compound & space group & case & method & remark & result \\
\hline
monoclinic CuInSeS & Pm & 2 + 2 superlattice & r²SCAN & - & Hill shear modulus 25.14 GPa; isotropic Young's modulus in the Voigt–Reuss–Hill (VRH) scheme 67.08 GPa; Poisson's ratio from the Hill-averaged bulk and shear moduli 0.334; v$_L$ (polycrystal) 4.378 km s⁻¹; transverse sound velocity v$_t$ of the polycrystalline aggregate 2.186 km s⁻¹; Θ$_D$ (elastic) 257.4 K \\
monoclinic Nb$_2$Mo$_5$W$_5$ & P2/m & 1 + 1 superlattice & r²SCAN+SOC & doubtful: it includes the strain energy of another functional's geometry & E$_f$ -0.05 eV per atom \\